Computed values

compound	space group	theory	result
ScV2Pd9	P4/mmm	r²SCAN	number of 3d electrons per scandium atom in filled states 1.7; centre of gravity of the occupied Sc 3d states with respect to the Fermi energy -2.81 eV; number of 3d electrons per vanadium atom in filled states 3.6; centre of gravity of the occupied V 3d states with respect to the Fermi energy -2.05 eV; number of 4d electrons per palladium atom in filled states 9.3; centre of gravity of the occupied Pd 4d states with respect to the Fermi energy -3.05 eV
rhombohedral MgRbH3	R-3m	r²SCAN	ΔEf -0.33 eV per atom
tetragonal CuPd6Pa	P4/mmm	r²SCAN	unscreened Drude plasma energy 3.48 eV; minimum Drude plasma frequency over polarization directions 3.31 eV; lowest plasmon energy ħω_pl 10.71 eV; solar absorptance αs (opaque) 46 %; T_vis of a 10 nm film 22 %; energy width ΔE of the hyperbolic window 0.00 eV
tetragonal Y2BC2	I4/mmm	r²SCAN	yttrium 4d density of states at the Fermi energy per eV per yttrium atom 0.76; boron 2p density of states at the Fermi energy per eV per boron atom 0.42; carbon 2p density of states at the Fermi energy per eV per carbon atom 0.14